1. H-covered Si(001)-(2×1) with unrebonded SB step edges, apart from the reacting sites, reaction CH3* + H* → CH4(g) (recombinative desorption) at two neighbouring atoms of a step's edge (Si-CH3 and Si-H), 4.73 nm² cell: HSE06-D3(BJ)//r2SCAN+rVV10 with a ωB97M-V cluster correction (remark: r2SCAN+rVV10 missed its lab check on barriers; a spin crossing wasn't calculated; a state with two lone dangling bonds may have a lower, spin-polarized form) activation energy 3.25 eV
2. (101) surface of α-cristobalite SiO2 with a single-silanol density of 4.9 nm⁻², etch step (*O)3Hf(OH) + HF(g) → (*O)3HfF + H2O(g) (HF replacing OH; Hf in place of the reacting Si atom), 1.63 nm² cell: rev-vdW-DF2//r2SCAN+rVV10 (remark: r2SCAN+rVV10 missed its lab check on barriers; a barrierless path may exist; a higher saddle may lie on the way; the saddle covers only a later part of the step) Ea from the start of the path 0.41 eV, ETS (relative to separated reactants) -1.07 eV, overall reaction barrier, taken as the greatest climb from any state to a later one on the energy profile including desorption 1.01 eV
3. NH2/NH-terminated β-Si3N4(0001) (6.0 NH2 nm⁻², 6.0 NH nm⁻²), reaction N-H* + SiMe3(OMe) → N-SiMe3* + MeOH (first ligand exchange), 1.50 nm² cell: r2SCAN+rVV10 (remark: this method missed its lab check on barriers) barrier height referenced to the adsorbed state 1.41 eV, TS energy vs. separated reactants 0.92 eV, reverse activation energy from the adsorbed products 0.97 eV, energetic span of the reaction path, desorption included (largest rise from any state to a later one) 1.41 eV
4. clean Si(001)-2×1, reaction SnH4(g) → SnH3* + H* (dissociative adsorption) at the two atoms of one dimer (bare Ge and bare Ge), 2.36 nm² cell: HSE06-D3(BJ)//r2SCAN+rVV10 (remark: r2SCAN+rVV10 missed its lab check on barriers) barrier height referenced to the adsorbed state 0.20 eV, TS energy vs. separated reactants -0.51 eV, activation energy of the reverse reaction 1.62 eV